First-principles data

When LiNpTi₂O₈ in No. 12 is calculated with DFT-r2SCAN, the r2SCAN-calculated gap in the absence of spin-orbit effects is 0.91 eV.

In experiments on SrGa2S4 (orthorhombic, Fddd), the band gap is 4.4 eV. When SrGa2S4 in I422 is calculated with DFT-r2SCAN, the r2SCAN-calculated gap in the absence of spin-orbit effects is 3.15 eV.

When C10H13N3O6 in P1 is calculated with DFT-r2SCAN, the r2SCAN-calculated gap in the absence of spin-orbit effects is 2.80 eV.

When Ti2O(PO4)2·2H2O in P-1 is calculated with DFT-r2SCAN, the r2SCAN-calculated gap in the absence of spin-orbit effects is 3.23 eV.

When Tl₂PdICl₃ in No. 38 is calculated with DFT-r2SCAN, the r2SCAN-calculated gap in the absence of spin-orbit effects is 0.85 eV.

When Ga₃O₃N in No. 166 is calculated with DFT-r2SCAN, the r2SCAN-calculated gap in the absence of spin-orbit effects is 2.46 eV.

When SrYAuTeSe2 in Cmcm is calculated with DFT-r2SCAN, the r2SCAN-calculated gap in the absence of spin-orbit effects is 1.20 eV.

We ran DFT-r2SCAN on ordered Cs₁.₅K₀.₅TeO₄ in No. 164 and found that its r2SCAN-calculated gap in the absence of spin-orbit effects is 3.72 eV.

When C₁₃H₁₃NOS in No. 4 is calculated with DFT-r2SCAN, the r2SCAN-calculated gap in the absence of spin-orbit effects is 3.13 eV.

We ran DFT-r2SCAN on Pb₃ZrTi₂O₉ in No. 25 and found that its r2SCAN-calculated gap in the absence of spin-orbit effects is 2.46 eV.

We ran DFT-r2SCAN on ytterbium(II) bromide (YbBr₂) in No. 60 and found that its r2SCAN-calculated gap in the absence of spin-orbit effects is 1.07 eV.

We ran DFT-r2SCAN on RaSr₂Bi₂ in No. 164 and found that its r2SCAN-calculated gap in the absence of spin-orbit effects is 1.32 eV.